Simulation summary

## IrCa2Si in No. 38
DFT-r2SCAN results
CIELAB lightness: 78
CIELAB a* (+ red, − green): 3
b*: 3
CIE 1976 a,b chroma: 4

## Zr8CO3 in No. 12
DFT-r2SCAN results
DOS at the Fermi level: 0.59 per eV per atom

## PdY6As2Se3 in No. 12
DFT-r2SCAN results
remark: metallic, and in good metals electrons carry most of the heat
ratio of bulk to shear moduli (K/G): 1.79
longitudinal speed of sound: 4.80 km/s
S-wave velocity V_S: 2.71 km/s
average sound velocity: 3.02 km/s
characteristic Debye temperature Θ: 310 K
minimum lattice thermal conductivity κ_min: 0.68 W m⁻¹ K⁻¹

## Li2PbSiSeS3 in Cm
r2SCAN shifted to the HSE06 gap results
direct-transition absorption onset at α = 1 × 10⁴ cm⁻¹: 2.88 eV
computed E_onset − E_g: 0.09 eV
direct-transition absorption onset at α = 10 × 10⁴ cm⁻¹: 3.03 eV
direct-transition absorption coefficient α(589 nm): 0.00 per μm
theoretical maximum power conversion efficiency of a 0.5 μm thick solar cell from direct absorption: 5.8 %

## Ga10NiY2 in No. 139
DFT-r2SCAN results
orbital-resolved DOS at E_F for Y 4d (eV⁻¹ per Y atom): 0.23
orbital-resolved DOS at E_F for Ni 3d (eV⁻¹ per Ni atom): 0.28
orbital-resolved DOS at E_F for Ga 4s (eV⁻¹ per Ga atom): 0.055
orbital-resolved DOS at E_F for Ga 4p (eV⁻¹ per Ga atom): 0.12

## FeCa2O3Cl in No. 129
r2SCAN+U results
band gap pressure coefficient: -4.8 meV/GPa
computed dE_g/d ln V: 0.28 eV
computed volume deformation potential of the minimum direct band gap: 0.13 eV
normalized volume derivative of the magnetic moment, (V/M)(dM/dV): 0.04
incompressibility K: 58.1 GPa

## AgSrSeBr in No. 166
DFT-HSE06 results
computed E_gap: 2.49 eV

## TiY2K2S6 in No. 12
r2SCAN+rVV10 results
m*_h,b: 0.43 m₀
effective mass of holes in the a direction: 0.67 m₀
m_h* (⊥ ab plane): 13 m₀